Simulation summary

formula & symmetry & case & method & remark & result \\
\hline
CsLa2Y2Te5 & P63/mmc & (0001) surface & r2SCAN+rVV10 & - & work function 1.66 eV \\
Al7Ta4Th2 & R-3m & - & r2SCAN & - & density 9.45 g/cm³; energy above competing phases 98 meV/atom; cohesive energy 5.60 eV/atom; states at Fermi level 0.56 per eV per atom \\
SnSbF7 & P-1 & - & r2SCAN & - & formation energy -2.49 eV per atom \\
N-Nb2O5 & C2/m & - & a fit to the RPA's screening (on r2SCAN's bands) & - & inverse range of the screening 1.29 Å⁻¹ \\
La11LuRu36Si23C & Amm2 & - & r2SCAN & - & density 8.41 g/cm³; energy above competing phases 117 meV/atom; cohesive energy 6.06 eV/atom; states at Fermi level 0.35 per eV per atom \\
TaAlCsSi2N5 & Cm & - & r2SCAN & - & largest atomic moment 0.14 μB; magnetisation 0.00 T; size of the spin polarisation at Fermi level 0.00 %; lead of parallel spins over the best other order -26 meV per magnetic atom \\
Al3CuPN5 & P-421m & - & r2SCAN & - & formation energy -1.11 eV per atom \\
Pd4HfMg4 & I4/mmm & - & r2SCAN & - & volume 16.9 Å³ per atom \\
Co20Pa3B6 & Fm-3m & elements: metals & r2SCAN & - & energy of the cheapest swap of two unlike atoms 1.04 eV \\
SnGaLaSrO6 & P21 & - & r2SCAN & - & volume 12.6 Å³ per atom \\
RbKHfO2(O2) & P21/c & - & r2SCAN & - & formation energy -2.34 eV per atom \\
TlCu2O4 & I41/a & (110) surface & r2SCAN+U+rVV10 & may be polar & surface energy 1.47 J/m² \\